Calculated properties

According to PBEsol, Reuss's bound at 300 K, Zn₃NbN₄ (No. 215) has a PBEsol-calculated K_Reuss at 300 K of 149.1 GPa.